Calculated properties

ordered CuCl₀.₅Br₀.₅ [No. 26] | PBEsol | hole mass (harmonic mean over directions): 0.598 m_e | shear modulus (Hill average): 11.86 GPa | Young's modulus (Hill average): 33.31 GPa